Computed values

wurtzite GaN in P63mc
functional: r2SCANh
formation enthalpy: -0.7 eV/atom
measured: formation enthalpy -160 kJ/mol